Calculated properties

| formula | system | functional | length of the H-Ge bond anchoring it to the surface prior to recoil [Å] | Bader effective charge of the struck hydrogen atom before momentum transfer [e] |
|---|---|---|---|---|
| initially bare Ge(100), with buckled dimers (p(2×2)), then modified (added HF: 0.8 per nm²) | recoil ejection of H from the surface, kick along the outward normal to the H atom, which has 1 H-Ge bond to the surface and lies 0.14 Å below the highest atom, 1.28 nm² cell at 0 K | r2SCAN | 1.54 | -0.27 |